Q: What does r2SCAN+rVV10//rev-vdW-DF2 give for the reaction Ru(EtCp)(dmpd)* → Ru(cyclo[C(CHCH3)CHCHCHCH])(dmpd)* + H* on Ru(0001) precovered with 0.6 dmpd per nm² (1.59 nm² cell, dmpd: 2,4-dimethylpentadienyl) (remark: the same calculation in rev-vdW-DF2 missed its lab check on clean surfaces' barriers; it binds differently on the clean surface)?
A: The ΔΔE_TS (covered − clean, each vs. gas phase) is 0.30 eV.

Q: What does r2SCAN+rVV10//rev-vdW-DF2 give for MoOCl₄* → MoOCl₃* + Cl* on Mo(110) with 5.3 × 10¹⁴ Cl atoms/cm² present beforehand (1.12 nm² cell) (remark: the same calculation in rev-vdW-DF2 missed its lab check on clean surfaces' barriers; the layer rearranges into a higher form than its reference, and a lower one may exist; the clean surface's value is doubtful)?
A: The ΔΔE_TS (covered − clean, each vs. gas phase) is 1.92 eV.